Computed values

| Crystal | Symmetry | Functional | m_e* [m_e] |
|---|---|---|---|
| Rb5CuP2 | R-3m | r2SCAN+rVV10 | 0.26 |